Calculated properties

When the (010) surface of Sc6GeS5 in C2/m (11.0 Å film) is calculated with HSE06, the N(E) within ~0.2 eV of EF is 0.372 states/eV per atom.
We ran PBEsol on a (100) film of CaNi2Ga2 (about 8 Å thick, with Sr for the outermost Ca) and found that its N(E) within ~0.2 eV of EF is 0.578 states/eV per atom.